Computed values

When tetragonal CsRb3S2 (P-4m2) is calculated with DFT (PBEsol), the bulk modulus is 17 GPa.

We ran MACE-MPA-0 (machine-learned potential) on monoclinic BAl3N2As2 (Cm) and found that its bulk modulus is 117 GPa.

When orthorhombic MgZnSe2 (Pmn2_1) is calculated with SevenNet-0 (machine-learned potential), the bulk modulus is 45 GPa.

We ran DFT-LDA on tetragonal AgCdHgGaTe4 (I-4) and found that its bulk modulus is 49 GPa.

We ran DFT (PBEsol) on RbBeP (P63/mmc) and found that its bulk modulus is 46 GPa.

When monoclinic YSc2In2N5 (C2/m) is calculated with DFT (r2SCAN), the bulk modulus is 188 GPa.

When SnHfO3 (P21/m) is calculated with DFT (PBEsol), the bulk modulus is 94 GPa.

We ran r²SCAN+rVV10 on trigonal FeGa2O4 (P-3m1) and found that its bulk modulus is 116 GPa.